crystal; system; functional; remark; mean defect scattering rate of 2 THz phonons [ns⁻¹]; mean defect scattering rate of 3 THz phonons [ns⁻¹]; mean defect scattering rate of 4 THz phonons [ns⁻¹]; mean defect scattering rate of 6 THz phonons [ns⁻¹]; mean defect scattering rate of 8 THz phonons [ns⁻¹]; mean defect scattering rate of 12 THz phonons [ns⁻¹]
4H-SiC; lithium-on-carbon substitution (Li_C), 4H polytype, quasi-cubic (k) C site, charge +3, Li relaxed off the site, like an interstitial beside a vacancy, no free-carrier scattering, 1e20 defects/cm³; HSE06 (partly with r²SCAN force constants) + T-matrix and Boltzmann transport; "the same calculation in r2SCAN missed its lab check on dopants that give free carriers; the defect's scattering is probably a little low; from a small supercell, whose images affect the defect strongly"; 0.62; 64; 29; 200; 120; 140
α-Al₂O₃; magnesium-on-aluminum substitution (Mg_Al), charge -1, no free-carrier scattering, 1e20 defects/cm³; HSE06 (partly with r²SCAN force constants) + T-matrix and Boltzmann transport; "the same calculation in r2SCAN missed its lab check on dopants that give free carriers; the defect's scattering is probably a little low"; 0.043; 0.22; 0.76; 5.9; 23; 62